First-principles data

Compound & Space group & System & Theory & Remark & Result & lab value \\
\hline
IrAl2 & P31m & Sn substituting for Al (13-fold site), 1 in 36 & OFR2 & doubtful: it includes the strain energy of another functional's geometry & substitutional energy 1.4 eV & - \\
Al$_2$Pt$_3$Zr & P6$_3$/mmc & Si substitutional on Al, 1 in 12 & r2SCAN+rVV10 & - & electronic density of states near the Fermi level (within about 0.4 eV) 0.379 states/eV per atom & - \\
Ag7Cu & P4/mmm & neutral Cu vacancy, 32-atom cell & GGA-PBEsol & - & electronic density of states near the Fermi level (within about 0.4 eV) 0.285 states/eV per atom & - \\
Pd$_4$Zr$_3$Sb$_4$ & P1 & neutral Pd monovacancy (site 3 of 4), 33-atom cell, from the pure elements & PET-OMat-S (machine-learned potential) & - & energy of formation 1.4 eV & - \\
Ba5SrMg4 & P4/mmm & - & DFT-LDA & - & electronic density of states near the Fermi level (within about 0.4 eV) 0.923 states/eV per atom & - \\
Hg$_4$SSe$_3$ & Pmm2 & neutral Se antisite on the S site, 32-atom cell & r2SCAN+D4+SOC & - & calculated energy separation between the highest filled and lowest empty states 0.000 eV & - \\
CaCd2TeO6 & R3 & - & SevenNet-0 (machine-learned potential) & - & modulus of rigidity (Hill average) 46.10 GPa; Young's modulus E in the Hill approximation 121.3 GPa; second-order elastic constant C$_{11}$ 196.0 GPa; second-order elastic constant C$_{12}$ 102.4 GPa; second-order elastic constant C$_{13}$ 70.32 GPa; second-order elastic constant C$_{33}$ 137.8 GPa & - \\
MoN & P3m1 & Re substitutional on Mo, 1 in 18 & OFR2 & doubtful: it includes the strain energy of another functional's geometry & substitutional energy 2.0 eV & - \\
Cd$_5$STe$_4$ & R3m & (11$\bar{2}$0) surface plane, 4.5 Å film & r2SCAN meta-GGA & - & ionization energy 5.7 eV & - \\
SiTe & P-3m1 & - & HSEsol & doubtful & electronic density of states near the Fermi level (within about 0.4 eV) 0.131 states/eV per atom & - \\
Zn8SSe7 & R3m & neutral S-on-Se antisite (site 7 of 7), 48-atom cell & HSE06 hybrid DFT & - & calculated widest band gap in the vicinity of the Fermi level 2.340 eV; calculated energy separation between the highest filled and lowest empty states 2.340 eV & - \\
PdZr$_6$Se$_2$ & P$\bar{6}$2m & (10$\bar{1}$0) surface plane, 19.3 Å film & r2SCAN meta-GGA & - & average nearest-neighbor distance 2.770 Å; slab thickness d between the centres of the outermost atoms 17.84 Å; shortest interatomic distance d$_{min}$ 2.621 Å & - \\
Au$_2$PtY & I4/mmm & (1 0 0) surface plane, 8.1 Å film & GGA-PBEsol & - & γ$_{surf}$ 1.6 J m-2 & - \\
Rh$_2$SrP$_2$ & I4/mmm & neutral Sr monovacancy, 25-atom cell & r2SCAN meta-GGA & - & average outward displacement of the defect's nearest neighbors 0.014 Å; maximum displacement of a host atom from its unrelaxed position 0.171 Å & - \\
Cu$_2$Ni$_2$Co & P$\bar{3}$m1 & (0001) surface plane, 10.2 Å film & r2SCAN+rVV10 & doubtful: it includes the strain energy of another functional's geometry & γ$_{surf}$ 1.9 J m-2 & - \\
Sr$_6$N$_2$OF$_3$ & C2/m & - & AM05 & - & electronic density of states near the Fermi level (within about 0.4 eV) 0.251 states/eV per atom & - \\
ZnCdS$_2$ & P$\bar{4}$m2 & (1 0 0) surface plane, 17.7 Å film & LDA+U & doubtful: it includes the strain energy of another functional's geometry & γ$_{surf}$ 0.6 J m-2 & - \\
GaNi$_2$La$_2$ & P4/mbm & Co substitutional on Ni, 1 in 12 & GGA-PBEsol & - & electronic density of states near the Fermi level (within about 0.4 eV) 0.718 states/eV per atom & - \\
YZrAs & P4/nmm & - & r2SCAN meta-GGA & - & a-axis lattice constant 4.121 Å; lattice parameter c 7.910 Å & - \\
Al$_3$PdNi$_4$ & P4/mmm & - & WC & - & electronic density of states near the Fermi level (within about 0.4 eV) 0.422 states/eV per atom & - \\
Ti3Pt2PdZn2Al & Amm2 & - & MACE-MPA-0 (machine-learned potential) & - & lowest Γ-point phonon frequency excluding acoustic modes (imaginary reported as negative) 65.57 cm⁻¹ & - \\
AlGaCa$_2$ & Cmcm & neutral Al monovacancy, 32-atom cell & r2SCAN meta-GGA & - & electronic density of states near the Fermi level (within about 0.4 eV) 0.559 states/eV per atom & - \\
NaCl-type GaN & - & Ca substitutional on Ga, 1 in 16 & GGA-PBEsol & doubtful & total magnetization of the cell 0.404 μB; maximum site-projected spin moment 0.027 μB & - \\
Co$_4$V$_4$Si$_3$Ge & P$\bar{4}$3m & - & WC & doubtful: it includes the strain energy of another functional's geometry & enthalpy of formation -0.6 eV atom⁻¹ & - \\
AuPt$_2$ & - & (0001) slab, about 14 Å thick ({111} on the underlying cubic axes), with Ir for the outermost Pt & r2SCAN+SOC & - & electron work function 5.8 eV & - \\
Zr$_3$S$_5$Te & P31m & freestanding sheet, 3 layers & DFT-LDA & - & electron affinity 5.4 eV & - \\
WRb$_2$F$_4$Cl$_2$ & C2/m & - & optPBE-vdW & doubtful: it includes the strain energy of another functional's geometry & enthalpy of formation -2.3 eV atom⁻¹ & - \\
VMo$_3$Se$_8$ & Pmm2 & neutral Se monovacancy (site 2 of 4), 24-atom cell, from the pure elements & r2SCAN+rVV10 & - & energy of formation 2.8 eV & - \\
SnInAu$_4$Sb$_2$ & I4/mmm & Pd substitutional on Au (next to 2 In, 2 Sb and 2 Sn), 1 in 16 & HISS & doubtful & electronic density of states near the Fermi level (within about 0.4 eV) 0.399 states/eV per atom & - \\
SnO & P2$_1$2$_1$2$_1$ & (0 1 0) surface plane, 10.9 Å film & r2SCAN+D3(BJ)-ATM & - & electron affinity 3.7 eV & SnO (P4/nmm): electron affinity = 3.8 eV (printed film about 4 nm thick, UPS) \\
In$_4$AuNi$_2$ & - & (10$\bar{1}$1) slab, about 7 Å thick (on the ordered crystal's own axes) & GGA-PBEsol & - & electronic density of states near the Fermi level (within about 0.2 eV) 0.585 states/eV per atom & - \\
CoFeLaB$_2$ & I$\bar{4}$m2 & - & MACE-MPA-0 (machine-learned potential) & - & enthalpy of formation -0.5 eV atom⁻¹ & - \\